Computed values

* TiTa$_3$C (space group P2$_1$/m): r2SCAN cell volume per atom 15 A^3/atom
* calcium magnesium dioxide (CaMgO$_2$) (space group Pmmn): r2SCAN modulus of rigidity (G) 93 GPa, Young's modulus 226 GPa
* (01$\bar{1}$2)-oriented Sr$_2$NiPd$_3$ surface (space group R$\bar{3}$m), non-spin-polarized: r2SCAN surface energy σ 1.0 J m⁻²
* CuFeRh$_2$O$_5$ (space group P$\bar{6}$m2): r2SCAN+U+rVV10, by a search for non-collinear orders net magnetic moment (non-collinear calculation) 0.00 μB per formula unit
* ordered CdCr$_2$Te$_{0.5}$S$_{3.5}$ (space group R3m): r2SCAN ρ$_{calc}$ 4.57 g/cm³, energy relative to the most stable decomposition products 43 meV atom⁻¹, E$_{coh}$ 3.71 eV atom⁻¹
* RbBaNiIrO$_6$ (space group R$\bar{3}$m): r2SCAN bulk elastic modulus 99 GPa
* magnesium selenide (MgSe) (space group Pm$\bar{3}$n): r2SCAN+rVV10 cell volume per atom 32 A^3/atom
* Al$_3$BC$_3$ (space group P6$_3$/mmc): diffusion Monte Carlo on cohesion (with LDA's fixed nodes, against r2SCAN) diffusion Monte Carlo correction to the cohesive energy -0.02 eV atom⁻¹
* Sb$_2$SiS$_5$ (space group P$\bar{1}$): r2SCAN+rVV10 theoretical direct band gap 1.97 eV
* CoBr2 (space group Pnnm): HSE06 average altermagnetic splitting ⟨ΔE⟩ from HSE06 0.074 eV
* MgMo$_3$Co$_4$Ge$_4$ (space group I$\bar{4}$2m): r2SCAN+rVV10 energy relative to the most stable decomposition products -37 meV atom⁻¹
* La2SnO5 (space group Pna21): r2SCAN+rVV10 total magnetic moment per atom 0.0 μ_B/atom